At the DD-PBE0 on HSE06 geometries level, Al on Si's site next to N on Si's site in diamond cubic Si [Fd-3m] (charge -1, spin 1/2, about Cs symmetry, nucleus: Si with 4 Si at 2.36 Å, 5.87 Å from the atom with the most spin) shows a Voronoi spin population of the atom of 0.017 electrons.
At the r²SCAN on HSE06 geometries level, Si-site W in 4H-SiC (4H polytype, charge +1, spin 1/2, on the quasi-cubic site of Si, about Cs symmetry, nucleus: Si with 4 C at 1.88 to 1.89 Å, 3.18 Å from the atom with the most spin) shows a Voronoi spin population of the atom of 0.025 electrons.
At the PBEsol on HSE06 geometries level, Y on Si's site in beta-Si3N4 [P63/m] (charge +1, spin 1, about Cs symmetry, nucleus: Y with 7 N at 2.20 to 2.91 Å, part of the defect, 4.05 Å from the atom with the most spin) shows a Voronoi spin population of the atom of 0.001 electrons.
At the r²SCAN on HSE06 geometries level, F on O's site next to a vacancy of O in monoclinic HfO2 [P21/c] (charge -2, spin 1/2, on the O site with 4 Hf at a mean 2.20 Å and the O site with 3 Hf at a mean 2.08 Å, about C1 symmetry, nucleus: Hf with 6 O at 2.06 to 2.32 Å, with the most spin) shows a Voronoi spin population of the atom of 0.217 electrons.
According to r²SCAN on HSE06 geometries, a pair made of a vacant O site and Si-site Ge in quartz (SiO2) [P3221] (charge -1, spin 1/2, about C1 symmetry, nucleus: Si with 3 O at 1.64 to 1.66 Å and 1 Ge at 2.62 Å, 2.62 Å from the atom with the most spin) (remark: a lower, rearranged state exists) has a Voronoi spin population of the atom of 0.345 electrons.
At the PBEsol on HSE06 geometries level, a vacancy of O next to interstitial H in monoclinic ZrO2 [P21/c] (charge -2, spin 1/2, on the O site with 4 Zr at a mean 2.21 Å, about C1 symmetry, nucleus: Zr with 6 O at 2.11 to 2.29 Å, with the most spin) shows a Voronoi spin population of the atom of 0.230 electrons.
At the HSE level, a vacant N site in sinoite (Si2N2O) (charge 0, spin 1/2, about C1 symmetry, nucleus: Si with 1 O at 1.62 Å and 2 N at 1.72 to 1.74 Å, with the most spin) (remark: a lower, rearranged state exists; the state is in doubt) shows a Voronoi spin population of the atom of 0.399 electrons, a net s-electron spin within the atom's projector augmented-wave sphere of 0.073 electrons, a site-projected net spin of p character (PAW sphere) of 0.127 electrons and a d-projected spin magnetization within the atom's PAW sphere of 0.014 electrons.
According to HSE, a vacant P site in zinc blende GaP [F-43m] (charge -2, spin 1/2, about C2 symmetry, nucleus: Ga with 3 P at 2.39 to 2.58 Å and 1 Ga at 2.73 Å, 3.25 Å from the atom with the most spin, mean of 2 alike) (remark: this charge is never the stable one) has a Voronoi spin population of the atom of 0.070 electrons, a net s-electron spin within the atom's projector augmented-wave sphere of 0.022 electrons, a site-projected net spin of p character (PAW sphere) of 0.015 electrons and a d-projected spin magnetization within the atom's PAW sphere of 0.008 electrons.
According to HSE, N-site Ge in wurtzite AlN (charge 0, spin 1/2, about C1 symmetry, nucleus: Al with 4 N at 1.87 to 1.90 Å, 4.83 Å from the atom with the most spin) has a Voronoi spin population of the atom of 0.006 electrons, a net s-electron spin within the atom's projector augmented-wave sphere of 0.001 electrons, a site-projected net spin of p character (PAW sphere) of 0.003 electrons and a d-projected spin magnetization within the atom's PAW sphere of 0.002 electrons.
According to PBEsol on HSE06 geometries, a pair made of a vacant Si site and Ge-site P in zinc blende Si0.5Ge0.5 (an ordered alloy, charge 0, spin 1/2, about Cs symmetry, nucleus: Si with 4 Ge at 2.40 to 2.41 Å, 6.1 Å from the atom with the most spin, mean of 2 alike) has a Voronoi spin population of the atom of 0.019 electrons.
According to r²SCAN on HSE06 geometries, a pair made of a vacant O site and Sn-site Al in rutile SnO2 [P42/mnm] (charge +2, spin 1/2, about Cs symmetry, nucleus: Sn with 6 O at 2.02 to 2.26 Å, 2.26 Å from the atom with the most spin) has a Voronoi spin population of the atom of -0.006 electrons.
At the HSE level, La-site C in hexagonal La2O3 [P-3m1] (charge +3, spin 1, about C1 symmetry, nucleus: La with 7 O at 2.32 to 2.70 Å, 2.7 Å from the atom with the most spin) (remark: a lower, rearranged state exists; not fully relaxed) shows a Voronoi spin population of the atom of 0.012 electrons, a net s-electron spin within the atom's projector augmented-wave sphere of 0.001 electrons, a site-projected net spin of p character (PAW sphere) of 0.010 electrons, a d-projected spin magnetization within the atom's PAW sphere of -0.002 electrons and a N_f↑ − N_f↓ in the atom's PAW sphere of 0.002 electrons.